Calculated properties

crystal, space group, case, theory, remark, result
Li1 Na1 Sb2 Se4, "Pmm2, no. 25", +2% axial strain in the [001] direction, r2SCAN, -, "energy relative to the unstrained cell 0.966 meV/atom; uniaxial stress, positive in tension 0.601 GPa"
Ge2 Si3 Sn1, "P3m1, no. 156", -, r2SCAN, without LO-TO splitting, highest zone-center phonon 471 cm-1
Al1 In1 N4 Y2, "P-4m2, no. 115", -, r2SCAN, -, volume 14.9 Å³/atom
O8 Ti3 Zr1, "P1, no. 1", -, LDA, -, volume 11.7 Å³/atom
Al3 As2 P1, "Cmc21, no. 36", -, PBEsol+D3, -, hole mass (harmonic mean over directions) 0.336 m_e
ReMoS2Se2, R3m, -, r2SCAN+rVV10, -, density of states within about 0.2 eV of the Fermi level 0.508 states/eV per atom
Al2 Co1 Cu1, "P4/mmm, no. 123", under 7.5 GPa, PBEsol, -, volume 11.5 Å³/atom
Rh3 Ru7, "P3m1, no. 156", "(10-10) biaxial strain, ε = +1%", PET-MAD-S 1.6 (machine-learned potential), -, "energy relative to the unstrained cell 4.182 meV/atom; mean in-plane stress, positive in tension 4.953 GPa"